First-principles data

Sn_Pd in a-Pd80Si20 (mean value over the sites sampled) was studied in RPBE on r²SCAN geometries (remark: not checked against measurements; a learned potential made the glass; sites were chosen for an easy hop of the host's atom), where its barrier to hop into a neighbouring Pd vacancy equals 0.14 eV.